Calculated properties

At the PET-OMAD-S (machine-learned potential) level, strontium zirconium selenide in P6_3/mmc shows a formation energy of -1.48 eV/atom.
At the SevenNet-l3i5 (machine-learned potential) level, PdIn3 in I4/mmm shows a formation energy of -0.10 eV/atom.
At the DFT (PBEsol) level, Sr5W5Si6 in Cm shows a formation energy of 0.20 eV/atom.
Experimentally, MoN (phase not stated) has a formation enthalpy of -17 kcal/mol. At the DFT-LDA level, MoN in P63/mmc shows a formation energy of -0.84 eV/atom.
According to DFT-LDA, Ti6FeTeS in P-6 (remark: doubtful: it includes the strain energy of another functional's geometry) has a formation energy of -0.71 eV/atom.
At the revPBE level, SnTiWTe6 in Cm (remark: doubtful: it includes the strain energy of another functional's geometry) shows a formation energy of -0.23 eV/atom.
At the r2SCAN meta-GGA level, Nb2CP MAX phase shows a formation energy of -0.92 eV/atom.
In experiments on GeO2 (phase not stated), the formation enthalpy is -538 kJ/mol (298 K). At the RPBE level, germanium(IV) oxide in I-4m2 (remark: doubtful: it includes the strain energy of another functional's geometry) shows a formation energy of -1.48 eV/atom.